The reaction Ru(tmm)(CO)3 → Ru(tmm)(CO)2* + CO (Ru(tmm)(CO)3 = tricarbonyl(trimethylenemethane)ruthenium) at a full inhibitor layer of aniline (bound by aniline → aniline*; 3.3 per nm²), less one molecule per cell, on a-HfO$_2$ surface covered with fluorine at 6.7 atoms/nm² (10 Pa gas pressure, 1.19 nm² cell) was studied in transition-state theory on rev-vdW-DF2//r2SCAN+rVV10 (remark: not checked against measurements; one patch of a glass that a learned potential made; the slab has a lower form; with estimated vibrations), where its Arrhenius activation energy of the reaction from the adsorbed state (250 °C) equals 1.94 eV, its log10 of the rate constant of the reaction from the adsorbed state in s⁻¹ (250 °C) equals -6.0, its log10 of the reverse rate constant in s⁻¹ (250 °C) equals 10.3 and its log10 of the reaction probability per collision (250 °C) equals -18.5. The reaction HfCp(NMe2)3 → Hf(C5H5)(NMe2)2* + NMe2* (opening one of the surface's Si-O bonds; HfCp(NMe2)3 = (cyclopentadienyl)tris(dimethylamido)hafnium) on α-cristobalite SiO$_2$(101) with a surface Si-H density of 4.9 nm⁻² (10 Pa gas pressure, 1.63 nm² cell) was studied in transition-state theory on r2SCAN+rVV10 (remark: this method missed its lab check on sticking probabilities; a lower path may exist; with estimated vibrations), where its log10 of the net rate per site in s⁻¹, ignoring competing reactions (150 °C) equals -30.8, its log10 of the net rate per site in s⁻¹, ignoring competing reactions (250 °C) equals -25.8, its log10 of the net rate per site in s⁻¹, ignoring competing reactions (350 °C) equals -22.4 and its log10 of the net rate per site in s⁻¹, ignoring competing reactions (450 °C) equals -19.9. H2O adsorbed on a full inhibitor layer of pivalic acid (bound by tBuCOOH → C5H9O2* + ½ H2; 3.8 per nm²) on bare Ru(0001) slab (lateral cell area: 1.57 nm²) was studied in r2SCAN+rVV10, where its shortest distance from the molecule's O to the surface's Ru equals 2.21 Å, its shortest distance from the molecule's H to the surface's O equals 1.77 Å and its net Bader charge of the adsorbed molecule equals 0.06 e. Within optB88-vdW//r2SCAN+rVV10, the reaction Ta(NtBu)(NMe2)3 → C10H26N4Ta* + H* (by C-H scission; Ta(NtBu)(NMe2)3 = (tert-butylimido)tris(dimethylamido)tantalum) at a full inhibitor layer of butanethiol (bound by BuSH → C4H9S* + ½ H2; 6.1 per nm²), less one molecule per cell, on bare Cu(111) slab (lateral cell area: 1.48 nm²) (remark: not checked against measurements; a product has no bond to the surface, and might desorb; a surface atom is drawn up, over an unknown barrier) is found to have a reaction energy (from the separated reactants to the adsorbed products) of 0.65 eV. Within transition-state theory on optB88-vdW//r2SCAN+rVV10, the reaction WF6 → WF5* + F* at a full inhibitor layer of acetylacetone (enol) (bound by Hacac → C5H7O2* + ½ H2; 2.7 per nm²) on bare W(110) slab (10 Pa gas pressure, 1.48 nm² cell) (remark: not checked against measurements; the adsorbed precursor is ionized, so this holds only at about one per cell; the inhibitors move aside, over an unknown barrier; the product can fall back, so it assumes a further step that takes 1 s; the top may be a constrained point on the way into the layer; with estimated vibrations) is found to have a log10 of the net rate per site in s⁻¹, ignoring competing reactions (250 °C) of -19.9, a log10 of the net rate per site in s⁻¹, ignoring competing reactions (400 °C) of -18.3 and a log10 of the net rate per site in s⁻¹, ignoring competing reactions (550 °C) of -17.3. Within r2SCAN+rVV10, the reaction Mo(CO)6 → Mo(CO)5* + CO* at a full inhibitor layer of benzenethiol (bound by PhSH → C6H5S* + ½ H2; 2.8 per nm²) on bare TiN(100) (1.78 nm² cell) (remark: not checked against measurements; from a constrained structure, not a true saddle; the inhibitors move aside, over an unknown barrier) is found to have a transition-state energy (relative to the separated reactants) of 0.87 eV and a shift of the transition-state energy by the inhibitor (inhibited less uninhibited surface, each at its best site) of 1.95 eV.